SmErCl6 [P-3, trigonal] by r²SCAN → volume 24.3 Å³/atom
Be4OF6 [P42/nmc, tetragonal] by r²SCAN → electronic permittivity by r2SCAN 2.02
LiCuF4 [I4/mcm, tetragonal] by r²SCAN → density 3.88 g/cm³, energy above competing phases 91 meV/atom, cohesive energy 3.60 eV/atom
Mg2CdP2 [P3m1, trigonal] by GGA-PBE → formation energy -0.45 eV/atom
CsCo2(PO4)2 [I222] by r²SCAN → density 2.86 g/cm³, energy above competing phases 41 meV/atom, cohesive energy 5.05 eV/atom
Ba2SrUO6 [P21/c, monoclinic] by r²SCAN → density 6.63 g/cm³, energy above competing phases -31 meV/atom, cohesive energy 6.18 eV/atom
elpasolite K2LiScF6 by DD-r²SCANH → calculated band gap 13.52 eV
TcCl3 [P-62m, hexagonal] by r²SCAN+rVV10 → density 3.65 g/cm³, energy above competing phases 43 meV/atom, cohesive energy 3.59 eV/atom
KPt2Se3 [R-3m, rhombohedral] by HSE → calculated least direct gap 1.56 eV
Hf3Ta3Ga2B [P-62m, hexagonal], treated as non-magnetic by r²SCAN → volume 17.1 Å³/atom
Sr2CoTcO6 [P-1, triclinic] by r²SCAN+U → largest atomic moment 2.62 μB, magnetisation 0.00 T, lead of parallel spins over the best other order -6 meV per magnetic atom
ordered Mg0.5Zn0.5O [Pna21, orthorhombic] by GGA-PBE → density 4.12 g/cm³, energy above competing phases 26 meV/atom, cohesive energy 4.24 eV/atom